NbFeSb (space group F-43m) by PET-OMat-S (machine-learned potential) → bulk modulus 145 GPa